Within HSE06, a Sb substitutional on Se (site 2 of 4) in Mg3Cd3S2Se4 (space group No. 8) (1-in-12 replacement) is found to have a calculated energy gap between occupied and unoccupied states of 0.731 eV, a net magnetic moment of the simulation cell (spin only) of 1 Bohr magnetons and a maximum atom-resolved spin moment of 0.320 Bohr magnetons.
Neutral interstitial S in FeIn2S4 (space group No. 121) (supercell of 35 atoms) was studied in r²SCAN, where its net magnetic moment of the simulation cell (spin only) equals 20 Bohr magnetons and its maximum atom-resolved spin moment equals 3.381 Bohr magnetons.